First-principles data

Crystal; Case; Theory; Remark; Lowest-formation-energy charge state with the Fermi level at the valence band edge of amorphous HfO2 [e]; q at EF = E_CBM of amorphous HfO2 [e]
O vacancy near the amorphous HfO2/amorphous SiO2 interface; at a depth of 2.7 Å in amorphous HfO2 from interface 1, 3-fold coordinated by Hf; hybrid DFT (HSE06); "one site in one model; shallow levels aren't counted; includes a wider rearrangement of the stack; a lower structure may be missing"; 2; 0.00